DFT results

ScSb(100) on a BaMgF4(010) substrate by r2SCAN+rVV10 → shortest distance across 2.26 Å, interface dipole 1.44 eV
Ta(110) on TiSi2(010) (C54 structure) by r2SCAN+rVV10 → spacing 1.82 Å
B0.8Ca0.2O1.4/4H-SiC stack by DFT (r2SCAN) (remark: a learned potential made the glass) → insulator density 1.898 g/cm³, insulator's optical permittivity 2.154
amorphous Si0.7Sr0.3O1.24N0.31 on GaN by r2SCAN with hybrid band edges (remark: a learned potential made the glass) → hole barrier 0.627 eV
amorphous Si0.8Al0.2O1.9 on monolayer MoSe2 by DFT (r2SCAN) (remark: a learned potential made the glass; this method failed its lab check) → insulator density 2.261 g/cm³, insulator's optical permittivity 2.173
I-42m Ag2BaGeS4(110) on Fm-3m Ar(110) by r2SCAN+rVV10 with HSE06 band edges → valence offset (film less substrate) 6.42 eV, conduction offset (film less substrate) -2.36 eV
Ga2AsP(100) [zincblende (110)] on a Ca3AsN(100) substrate by r2SCAN+rVV10 → work of separation 1.45 J/m², shortest distance across 1.85 Å, interface dipole 3.40 eV
largely disordered Pb3Ca/ZrO2 interface by r2SCAN with HSE06 band edges (remark: a learned potential made the glass; doubtful) → hole barrier 4.261 eV